Computed values

monoclinic gallium(III) oxide, $\mathrm{Mo_{Ga}}$, charge +2, spin 1/2, on the Ga site with 6 O at a mean 2.00 Å, about Cs symmetry, nucleus: Ga with 4 O at 1.82 to 1.91 Å, 3.52 Å from the atom with the most spin, mean of 2 alike / DD-PBE0 on HSE06 geometries / ⁶⁹Ga quadrupolar coupling constant C$_Q$: 24.2 MHz / Voronoi spin population of the atom: 0.001 electrons